Computed values

Crystal, Symmetry, Method, V/N [Å³ per atom]
AuCuSn2, P-3m1, PBEsol, 20.4